First-principles data

Within revPBE, a sheet of WS2 is found to have an electron affinity (EA) of 3.8 eV.
Al3InGa4O12 (P-3m1) was studied in GGA-PBE (remark: doubtful: the cell and its end members may not have kept one structure), where its energy relative to the composition-weighted average of InGaO3 and AlGaO3 in their P63/mmc forms equals 25.85 meV per atom.
a (100)-oriented D022 VNi3 surface (I4/mmm) (7.1 Å thick film) was studied in WC, where its theoretical band gap equals 0.0 eV.
NaCl-type calcium monotelluride was studied in GGA-PBEsol, where its bulk modulus K equals 41 GPa. As measured, CaTe (Fm-3m) has a bulk modulus of 42 GPa (NaCl type, mean cation polyhedral modulus, equals crystal's by symmetry).
The (11-20) surface of GaAlNP (R3m) (7.1 Å film) was studied in PET-MAD-S 1.6 (machine-learned potential), where its surface energy per unit area equals 0.6 J/m^2.
A two-dimensional (2D) nanosheet of carbon (R-3m) (5-layer slab) was studied in r2SCAN+rVV10, where its mean nearest-neighbour (NN) spacing equals 1.419 Å, its thickness between the outermost atoms equals 13.82 Å and its average interlayer spacing equals 3.455 Å.
Within HSE03, a two-dimensional (2D) nanosheet of gallium monoselenide is found to have a theoretical band gap of 2.5 eV.
Within r²SCAN, a (111)-oriented trimagnesium diphosphide surface (Pn-3m) (7.0 Å thick film) is found to have a surface energy per unit area of 0.5 J/m^2.
Within PBE+D3(BJ), a sheet of HfSSe (P3m1) (3 layers) is found to have a mean nearest-neighbour (NN) spacing of 2.580 Å, a thickness between the outermost atoms of 14.88 Å and an average interlayer spacing of 5.883 Å.
A v(Sb)^0 center in Ge2InSbTe5 (P3m1) (36-atom supercell, elemental reference states) was studied in rVV10, where its defect formation enthalpy ΔH_f equals 0.5 eV.
A two-dimensional (2D) nanosheet of vanadium oxymonochloride (Pmmn) (1-layer slab) was studied in r2SCAN+rVV10, where its ionisation energy equals 5.6 eV.
Hf2TiN3 (Immm) was studied in GGA-PBEsol, where its electronic DOS in a window of about ±0.2 eV centered on the Fermi energy equals 0.369 states/eV per atom.